Computed values

Within MS-B86bl, CsLiMnTe2 [I-4m2] (remark: not the ground state) is found to have a net moment of 1.0 μB/atom. Within r2SCAN, NbCoSi [F-43m] (in the VCoSi lattice) is found to have a net moment of 0.0 μB/atom.